Simulation summary

With PBEsol, we obtain for ordered InP0.75As0.25 [P-43m, No. 215] a formation enthalpy of -0.20 eV atom⁻¹.
With LDA, we obtain for ordered GaAs0.75P0.25 [P-43m, No. 215] an average electron effective mass of 0.05 m_0. As measured, GaAs0.75P0.25 (alloy, F-43m) has an electron mass of 0.15 m_e (5.7e+18 carriers per cm³, 300 K, n-type, reflectivity and Faraday rotation).
Calculations on ordered YSc0.5Ga0.5N2 [R-3m, No. 166] with PET-OMat-S (machine-learned potential) yield a second-order elastic constant C44 of 66.19 GPa, a Voigt-Reuss-Hill Poisson ratio ν_VRH of 0.335, an isotropic aggregate V_P of 6.636 km/s, a transverse elastic wave velocity in the polycrystal of 3.309 km/s and a Debye temperature from elastic constants of 474.3 K.
Calculations on ZrCoP [F-43m] with LDA yield a V/N of 14.6 Å^3/atom.